Simulation summary

[TM] Ti3Se [I-4]: DOS near EF (about ±0.4 eV) = 0.845 states/eV per atom